First-principles data

Calculations on trigonal GaAlAsBi (No. 156) with PET-OMAD-S (machine-learned potential) yield a Hill shear modulus of 19.97 GPa, a Young's modulus (Voigt–Reuss–Hill average) of 52.70 GPa, a C11 of 81.21 GPa, a C12 of 39.48 GPa, a C13 of 23.67 GPa and a C33 of 102.5 GPa.